First-principles data

r²SCAN+rVV10 run on HgIn2Sn2 (space group P21/m) finished: formation energy per atom = 0.05 eV/atom
r2SCAN run on KB5C (space group P4mm) finished: ε_inf = 5.72, lowest optical phonon frequency at Γ = 225 cm-1, highest zone-centre phonon wavenumber with the longitudinal-optical (LO) correction = 1270 cm-1
r2SCAN run on rhombohedral K2TaSbO6 (space group R-3m) (remark: without LO-TO splitting) finished: maximum zone-center phonon frequency (no LO-TO splitting) = 906 cm-1
r²SCAN+rVV10 run on trigonal Cs3LiAg2Te3 (space group P3m1) finished: net spin moment = 0.00 μB per atom
PET-OMat run on Na2LiNdBi2 (space group P3m1) finished: isochore slope dP/dT at room temperature computed with a machine-learned force field = 0.72 MPa/K
r2SCAN run on Zr2PtN (space group Cmcm) finished: atomic volume = 15.4 Å³ per atom
r²SCAN+rVV10 run on monoclinic NbTe3 (space group P21/m) finished: density = 7.22 g/cc, energy relative to competing phases = 57 meV atom⁻¹, E_coh = 3.96 eV/atom, electronic DOS g(E_F) = 0.35 per eV per atom
r²SCAN+rVV10 run on orthorhombic Na7TaAs4 (space group Pmn21) (remark: without LO-TO splitting) finished: maximum zone-center phonon frequency (no LO-TO splitting) = 258 cm-1
r²SCAN+rVV10 run on monoclinic LiWO3(OH)·H2O (space group P21) finished: formation energy per atom = -1.76 eV/atom
r2SCAN run on La2Bi3Te3I9 (space group Cm) finished: net spin moment = 0.00 μB per atom
r2SCAN run on cubic LiCdSb (space group F-43m) finished: density = 5.49 g/cc, energy relative to competing phases = 81 meV atom⁻¹, E_coh = 2.13 eV/atom
r²SCAN+rVV10 run on orthorhombic ordered Na2.5Li0.5Bi (space group Pmm2) finished: atomic volume = 26.7 Å³ per atom
HSE06 run on AlSn2TaO6 (space group R3m) finished: net spin moment = 0.00 μB per atom
r²SCAN+rVV10 run on NbVO5 (space group Cmcm) finished: formation energy per atom = -2.60 eV/atom
r2SCAN run on tetragonal RbCu4PoS2 (space group P4/mmm) finished: formation energy per atom = -0.43 eV/atom
r2SCAN run on orthorhombic Cu2ZnSiTe4 (space group Pmn21) finished: total (electronic + ionic) dielectric constant = 11.7
DD-r²SCANH run on monoclinic Ca2TiO4 (space group P21/c) finished: calculated electronic band gap = 4.63 eV
r²SCAN+rVV10 run on tetragonal K2Ge3O7 (space group P-421m) finished: atomic volume = 15.3 Å³ per atom
r2SCAN run on triclinic KLiMoO4 (space group P1) finished: formation energy per atom = -2.24 eV/atom
r2SCAN run on Zr2SnO5 (space group P21/c) finished: formation energy per atom = -3.14 eV/atom
anisotropic Eliashberg theory in PBEsol run on tetragonal Ra2Mg (space group I4/mmm) finished: anisotropic Eliashberg T_c = 0.0 K
a calculation of effective masses (r²SCAN on HSE06's structure, without spin-orbit coupling) run on monoclinic Ba2PbWO6 (space group C2/m) finished: hole effective mass in the lightest direction = 0.44 m₀, highest hole effective mass in any crystal direction = 0.59 m₀, energy separation between the highest and second-highest valence bands at the VBM k-point = 1.36 eV, minimum energy separation to the next conduction band for states near the CBM = 0.14 eV, closest approach in energy of the top valence band to the next lower band around the VBM = 1.14 eV
r²SCAN+rVV10 run on orthorhombic YNiRh2Si2 (space group Imma) finished: formation energy per atom = -1.01 eV/atom
r2SCAN run on monoclinic ordered Ba0.5Ca0.5Nb2O4 (space group P21/m), gap: HSE06, wavelength: 589, thickness: 500 finished: calculated Kane energy E_P of the lowest direct interband transition = 0.27 eV